Calculated properties

(001)-oriented rock salt ScN surface [Fm-3m, cubic], 11.3 Å thin film by PBE0 → computed minimum vertical band gap 1.733 eV; vs experimental value: bulk ScN (rock-salt, Fm-3m): smallest direct gap = 2.1 eV